First-principles data

Q: What does time-dependent r²SCAN give for ordered Hf₀.₅Ti₀.₅C (space group R3̄m, no. 166)?
A: The energy of the dominant peak in the electron energy-loss spectrum from time-dependent DFT is 23.0 eV.

Task: estimate the r²SCAN+rVV10 result for the titanium niobium carbide Ti₅NbC₃ (space group C2/m, no. 12).
Answer: net spin moment 0.0 μ_B/atom

Task: estimate the r2SCAN result for ScNi4Sn (space group F-43m).
Answer: current spin polarization (I_maj − I_min)/(I_maj + I_min) 0.00 %, minimum plasma frequency over all directions 2.97 eV, largest principal value of the plasma frequency tensor 2.97 eV, bulk resistivity times mean free path, ρ0λ 15.6 10⁻¹⁶ Ω m², minimum ρλ over the transport axes 15.6 10⁻¹⁶ Ω m² and ρλ along the worst axis 15.6 10⁻¹⁶ Ω m²

Task: estimate the r2SCAN result for SrZnSbF (space group P4/nmm, no. 129).
Answer: incompressibility 51 GPa

Q: What does r²SCAN+rVV10 give for the (001) surface of Sr3AlAs3 (space group Cmce)?
A: The E_surf is 0.6 J/m².

Task: estimate the DD-RSH-CAM with spin-orbit coupling result for Mg₂Cd₂TeSe₃ (space group C2, no. 5).
Answer: calculated difference between the lowest direct and fundamental band gaps (E_dir − Eg) in DD-RSH-CAM 0.00 eV

Q: What does r2SCAN give for the lead lanthanum oxide PbLa₃O₆ (space group R3̄, no. 148)?
A: The lattice thermal conductivity κa at 300 K from r2SCAN BTE calculations is 2.36 W/(m K), the lattice thermal cond. κ_latt ∥ b (T = 300 K, r2SCAN, Boltzmann eq.) is 2.36 W/(m K), the phonon thermal conductivity along the c axis at 300 K from r2SCAN Boltzmann transport calculations is 2.44 W/(m K), the thermal-conductivity-weighted median phonon mean free path at 300 K from r2SCAN BTE calculations is 42.1 nm, the isotope-pure κph at T = 300 K, averaged over directions (BTE, r2SCAN) is 2.39 W/(m K) and the 4-phonon to total scattering rate ratio for heat-carrying modes (phonon BTE, r2SCAN, 300 K) is 12.7 %.

Q: What does Boltzmann equation in r²SCAN+rVV10, with Ga's mass set to 114.8 give for the gallium lead telluride Ga₂PbTe (space group I4̄2d, no. 122) (temperature: 300, mass of: Ga, mass: 114.8) (remark: without scattering by electrons; metallic, and in good metals electrons carry most of the heat; the lattice part leaves out scattering by electrons, so may be too high)?
A: The directionally averaged κL at 300 K from the r2SCAN phonon BTE with one element's mass altered is 3.56 W/(m K), the r2SCAN Boltzmann-transport lattice thermal conductivity κl along the best-conducting direction at 300 K after mass substitution on one element is 3.75 W/(m K), the lowest directional κL at 300 K (r2SCAN, phonon BTE, mass of one element altered) is 3.19 W/(m K), the lattice thermal conductivity anisotropy κ_max/κ_min at 300 K with one element's mass changed (BTE, r2SCAN) is 1.18, the direction-averaged κL at 300 K without isotope scattering (r2SCAN phonon BTE, modified atomic mass for one element) is 3.58 W/(m K) and the a-axis lattice thermal conductivity κ_lat at 300 K with mass substitution on one element (r2SCAN, phonon BTE) is 3.75 W/(m K).